Simulation summary

Formula & Symmetry & Case & Method & Result \\
\hline
WSb2O6 & Fmm2 & - & the Bethe-Salpeter equation (on r2SCAN's bands) & binding energy of the lowest singlet exciton by the Bethe-Salpeter equation 0.400 eV; height of the lowest singlet exciton above the lowest triplet 11.5 meV \\
LiSbSi2O6 & C2/c & - & the Bethe-Salpeter equation (on r2SCAN's bands) & binding energy of the lowest singlet exciton by the Bethe-Salpeter equation 1.263 eV; height of the first bright exciton above the lowest singlet 0.000 meV; separation of the lowest singlet from the first that isn't dark 0.000 meV; total oscillator strength of the first bright exciton 1.33 per nm³; best-polarised oscillator strength of the first bright exciton 4.0 per nm³; height of the lowest singlet exciton above the lowest triplet 1187.6 meV \\
CsInTiCl6 & F-43m & - & the Bethe-Salpeter equation (on r2SCAN's bands) & binding energy of the lowest singlet exciton by the Bethe-Salpeter equation 0.493 eV; height of the lowest singlet exciton above the lowest triplet 68.6 meV \\
KAsS2 & Pc & - & the Bethe-Salpeter equation (on r2SCAN's bands) & binding energy of the lowest singlet exciton by the Bethe-Salpeter equation 0.590 eV; height of the first bright exciton above the lowest singlet 0.000 meV; total oscillator strength of the first bright exciton 0.92 per nm³; best-polarised oscillator strength of the first bright exciton 2.8 per nm³; height of the lowest singlet exciton above the lowest triplet 285.3 meV \\
BaP2O6 & P1 & - & the Bethe-Salpeter equation (on r2SCAN's bands) & binding energy of the lowest singlet exciton by the Bethe-Salpeter equation 1.046 eV; separation of the lowest singlet from the first that isn't dark 0.000 meV \\
Li2(BF4)(BH4) & P-4 & gap: G0W0 & the Bethe-Salpeter equation (on r2SCAN's bands) & binding energy of the lowest singlet exciton by the Bethe-Salpeter equation 2.037 eV; height of the first bright exciton above the lowest singlet 30 meV; separation of the lowest singlet from the first that isn't dark 30 meV; total oscillator strength of the first bright exciton 0.79 per nm³; best-polarised oscillator strength of the first bright exciton 2.4 per nm³; height of the lowest singlet exciton above the lowest triplet 718.3 meV \\
brucite Mg(OH)2 & P-3m1 & - & the Bethe-Salpeter equation (on r2SCAN's bands) & binding energy of the lowest singlet exciton by the Bethe-Salpeter equation 0.905 eV; height of the first bright exciton above the lowest singlet 0.000 meV; separation of the lowest singlet from the first that isn't dark 0.000 meV; total oscillator strength of the first bright exciton 5.64 per nm³; best-polarised oscillator strength of the first bright exciton 8.5 per nm³; height of the lowest singlet exciton above the lowest triplet 193.4 meV \\
CsInSiF6 & F-43m & - & the Bethe-Salpeter equation (on r2SCAN's bands) & binding energy of the lowest singlet exciton by the Bethe-Salpeter equation 1.650 eV; height of the first bright exciton above the lowest singlet 0.000 meV; separation of the lowest singlet from the first that isn't dark 0.000 meV; total oscillator strength of the first bright exciton 16.38 per nm³; best-polarised oscillator strength of the first bright exciton 16.4 per nm³; height of the lowest singlet exciton above the lowest triplet 2022.5 meV \\
Li3AlN2 & I-42d & - & the Bethe-Salpeter equation (on r2SCAN's bands) & binding energy of the lowest singlet exciton by the Bethe-Salpeter equation 0.251 eV \\
ordered Ga0.5Al0.5Br2 & I-42m & - & the Bethe-Salpeter equation (on r2SCAN's bands) & binding energy of the lowest singlet exciton by the Bethe-Salpeter equation 0.689 eV; height of the first bright exciton above the lowest singlet 0.000 meV; total oscillator strength of the first bright exciton 6.51 per nm³; best-polarised oscillator strength of the first bright exciton 9.8 per nm³; height of the lowest singlet exciton above the lowest triplet 800.3 meV \\
NaLi4InO4 & C2/m & - & the Bethe-Salpeter equation (on r2SCAN's bands) & binding energy of the lowest singlet exciton by the Bethe-Salpeter equation 0.670 eV; height of the first bright exciton above the lowest singlet 0.000 meV; total oscillator strength of the first bright exciton 1.27 per nm³; best-polarised oscillator strength of the first bright exciton 3.8 per nm³; height of the lowest singlet exciton above the lowest triplet 154.0 meV \\
Rb4PtZnO2 & C2/m & - & the Bethe-Salpeter equation (on r2SCAN's bands) & binding energy of the lowest singlet exciton by the Bethe-Salpeter equation 0.752 eV; height of the first bright exciton above the lowest singlet 309 meV; separation of the lowest singlet from the first that isn't dark 0.000 meV; height of the lowest singlet exciton above the lowest triplet 272.5 meV \\
Y(NH2)3 & R3c & - & the Bethe-Salpeter equation (on r2SCAN's bands) & binding energy of the lowest singlet exciton by the Bethe-Salpeter equation 0.690 eV; height of the first bright exciton above the lowest singlet 0.000 meV; separation of the lowest singlet from the first that isn't dark 0.000 meV; total oscillator strength of the first bright exciton 2.45 per nm³; best-polarised oscillator strength of the first bright exciton 7.3 per nm³; height of the lowest singlet exciton above the lowest triplet 95.3 meV \\
quartz-type boron phosphate & - & gap: G0W0 & the Bethe-Salpeter equation (on r2SCAN's bands) & binding energy of the lowest singlet exciton by the Bethe-Salpeter equation 1.143 eV; separation of the lowest singlet from the first that isn't dark 83 meV; height of the lowest singlet exciton above the lowest triplet 418.4 meV \\
NaSn(SO4)F & P-1 & - & the Bethe-Salpeter equation (on r2SCAN's bands) & binding energy of the lowest singlet exciton by the Bethe-Salpeter equation 1.085 eV; height of the first bright exciton above the lowest singlet 0.000 meV; separation of the lowest singlet from the first that isn't dark 0.000 meV; total oscillator strength of the first bright exciton 3.80 per nm³; best-polarised oscillator strength of the first bright exciton 11.4 per nm³; height of the lowest singlet exciton above the lowest triplet 693.3 meV \\
NaOsAlH6 & F-43m & - & the Bethe-Salpeter equation (on r2SCAN's bands) & binding energy of the lowest singlet exciton by the Bethe-Salpeter equation 0.416 eV; height of the first bright exciton above the lowest singlet 129 meV; total oscillator strength of the first bright exciton 0.34 per nm³; height of the lowest singlet exciton above the lowest triplet 17.7 meV \\